| Compound | Symmetry | Case | Functional | Ionization potential [eV] |
|---|---|---|---|---|
| (11-1)-oriented Mn1 O5 Se2 surface | C2/c | top layer O, then Se, from the bulk band edges | DFT-HSE06 | 6.05 |
| (010)-oriented Cd1 Hg2 S3 surface | Cc | top layer Hg<sub>2</sub>S<sub>2</sub>, then HgCdS<sub>2</sub>, from the bulk band edges | DFT-HSE06 | 6.38 |
| (010)-oriented O2 Pd1 surface | Pnnm | top layer half a layer of O, then Pd, 2 O and Pd, from the bulk band edges | DFT-HSE06 | 9.00 |
| (12-30)-oriented Ac1 Cl3 surface | P6<sub>3</sub>/m | top layer Cl, then Cl, Ac and 2 Cl, from the bulk band edges | r2SCAN+rVV10 | 8.16 |
| (001)-oriented C3 Mg2 surface | C2/m | top layer Mg, then C, from the bulk band edges | DFT-HSE06 | 3.26 |
| (001)-oriented Br5 Cs3 Hg1 surface | Pnma | top layer Br, then Cs, from the bulk band edges | r2SCAN+rVV10 | 6.18 |
| (100)-oriented Cu1 Ga1 S4 Sn1 surface | I-4 | top layer half a layer of S, then half a layer of S and CuGaSn, from the bulk band edges | DFT-HSE06 | 6.68 |
| (001)-oriented C<sub>13</sub>H<sub>11</sub>CdCl<sub>2</sub>NO<sub>5</sub> surface | P2<sub>1</sub> | top layer H, then H and CN, from the bulk band edges | DFT-HSE06 | 7.02 |